Simulation summary

Within RPBE, the (010) face of GaAl2As3 [Imm2] (d_slab = 6.1 Å) is found to have an ionisation energy of 5.0 eV.
Within LAK, the (001) surface of B20 RuGe [P213] (9.7 Å film) is found to have an E_vac − EF of 4.5 eV.
The (010) surface of Zn2SSe [Pmc21] (6.7 Å film) was studied in PBE+D3(BJ), where its electron affinity χ equals 3.7 eV.
Within rev-vdW-DF2, GeSb2Se4 [R3m] is found to have a unit cell dimension a of 4.021 Å, a lattice constant c of 38.97 Å, a mass density of 5.768 g/cm3, an avg. NN distance rNN of 2.793 Å and an average interlayer spacing of 12.99 Å.
Within PBE, FeNa2O4 [Cmcm] is found to have a largest on-site spin moment of 1.180 μB.
GaAlPSb [R3m] (under -2.25% of biaxial strain in the (0001) plane (on the ordered crystal's own axes)) was studied in PBEsol, where its unit cell dimension a equals 4.007 Å and its lattice constant c equals 20.43 Å.
Cd2Zn2Sn3GeO12 [R3] was studied in PBE, where its mean atomic volume equals 13 Å^3/atom.
A sheet of HfSSe [P3m1] (1 layer) was studied in r2SCAN, where its effective mass of electrons equals 0.39 m_e.
Within LDA, ordered W0.75Mo0.25Te2 [Pm] is found to have an average DOS within approximately ±0.4 eV of the Fermi level of 0.315 states/eV per atom.
The (110) surface of FeNiB [Fmmm] (5.3 Å film) was studied in LDA, where its E_vac − EF equals 4.6 eV.
Within LDA, a 2D sheet of Sb2SeTe2 [Pm] (2 ML) (remark: doubtful) is found to have an electron affinity χ of 4.9 eV.
Within r2SCAN, the (11-20) face of PtSeTe [P3m1] (d_slab = 9.8 Å) is found to have an average DOS within approximately ±0.2 eV of the Fermi level of 0.257 states/eV per atom.
HfTiZr2O8 [P-1] was studied in LDA (remark: doubtful: the cell and its end members may not have kept one structure), where its mixing energy relative to HfZrO4 and TiZrO4 in the P21/c structure equals 8.517 meV/atom.
Within PBE, a 2D sheet of PdTa2S6 [C2/m] (thickness 1 layer) (remark: doubtful: the k-mesh, or the interpolation on it, may be too coarse) is found to have an average DOS within approximately ±0.2 eV of the Fermi level of 0.151 states/eV per atom.
Within SevenNet-0 (machine-learned potential), HgMgSeTe [R3m] is found to have a formation enthalpy of -0.6 eV atom⁻¹.
The (110) face of CdMg2O3 [I4/mmm] (d_slab = 6.7 Å) was studied in PBEsol, where its electron affinity χ equals 3.2 eV.
Within r2SCAN, a Pb substitutional on Tl (PbTl) (site 2 of 3) in Tl6Sb5Bi [P-4m2] (site fraction 1/12) (remark: doubtful: it includes the strain energy of another functional's geometry) is found to have an energy of substitution of 0.1 eV.
The (11-20) face of NbSiC2 [R3m] (d_slab = 6.4 Å) was studied in optB88-vdW (remark: doubtful: the gap is so narrow that the bands may be crossed or inverted), where its calculated band gap Eg equals 0.1 eV.
Within PW91, the (110) face of Au (d_slab = 4.3 Å) (remark: doubtful: it includes the strain energy of another functional's geometry) is found to have a γ_surf of 0.9 J/m2. Experimentally, Au (Fm-3m) has a mean surface energy of 1.4 J/m² (solid-vapor).
Within r2SCAN, a neutral Ge vacancy (VGe) (site 2 of 2) in GeSi2 [P3m1] (24-atom cell, Ge-rich growth conditions) (remark: doubtful: it includes the strain energy of another functional's geometry) is found to have a formation enthalpy of 2.9 eV.
The (11-20) face of ordered Mg0.5Zn0.5O [P3m1] (d_slab = 4.9 Å) was studied in HSE06@PBE, where its ionisation energy equals 7.2 eV.
Within PBE, Al3PSb2 [Cm] is found to have a mean atomic volume of 27 Å^3/atom.
Neutral Mo on the Ti site (MoTi) in MoTiS2Se2 [P3m1] (24-atom host supercell, chemical potentials taken from the elemental phases) was studied in r2SCAN+rVV10, where its formation enthalpy equals 1.9 eV.
Within PBEsol, RbCsS3 [Cmc21] is found to have a hole conductivity effective mass (directional harmonic mean) of 2.939 m_e, an arithmetic mean of the Voigt and Reuss shear moduli of 7.97 GPa, a VRH Young's modulus of 20.38 GPa, a ν (Hill average) of 0.278, a longitudinal wave velocity of the polycrystalline aggregate of 2.772 km/s and a polycrystalline transverse sound velocity of 1.537 km/s.
A Pb substitutional on In (PbIn) in InF3 [R-3c] (site fraction 1/8) was studied in optB88-vdW, where its energy of substitution equals 2.3 eV.
Within rVV10, a 2D sheet of LiSbO2 [P4mm] (3 ML) (remark: doubtful) is found to have an ionisation energy of 4.6 eV.
Within PBE, AgCo [P4/mmm] is found to have an average DOS within approximately ±0.4 eV of the Fermi level of 1.243 states/eV per atom, an electron spin polarization in an energy window around EF of -75.65 % and a largest on-site spin moment of 1.869 μB.
PtSn3S3Se3Te2 [Pm] was studied in MACE-MPA-0 (machine-learned potential) (remark: doubtful: it relaxed to a cell whose proportions differ from the given one's by over 8%), where its formation enthalpy equals -0.3 eV atom⁻¹.
Within LDA, the (001) face of CdLi [Fd-3m] (d_slab = 11.3 Å) is found to have an E_vac − EF of 3.6 eV.
Within rev-vdW-DF2, Sb substituting for Ti in TiMoS3Te [P3m1] (1 in 4) is found to have a unit cell dimension a of 3.299 Å, a lattice constant c of 13.04 Å, a mean dopant-site bond length (CN = 3) of 2.496 Å and a relative change in volume per atom of 2.004 %.
The (110) face of WGeSi [I4mm] (d_slab = 13.9 Å) was studied in optB86b-vdW (remark: doubtful: it includes the strain energy of another functional's geometry), where its γ_surf equals 2.3 J/m2.
Sb substituting for Pd in Li2CdPd [Fm-3m] (1 in 8) was studied in r2SCAN, where its average DOS within approximately ±0.4 eV of the Fermi level equals 0.265 states/eV per atom.